DFT results

A C atom (in a molecule with no bond to the surface; bonded to 3 H and C; C-C 1.52 Å; one of 2 alike) of intact adsorbed Zr(NEtMe)4 on amorphous SiO2 bearing 4.1 OH groups per square nanometer (surface coverage 0.69 nm⁻²) was studied in r2SCAN on r2SCAN+rVV10 geometries (remark: one small patch, and a learned potential made the glass; the surface is metastable, as it has a lower form; at best metastable, as a reacted form is lower), where its Bader charge on C in the ground state equals -0.04 e, its Bader charge on C in the core-hole state, including the charge of the hole equals -1.10 e and its increase in the adsorbate's Bader electron population with the core hole (an overestimate of the charge transfer) equals 0.05.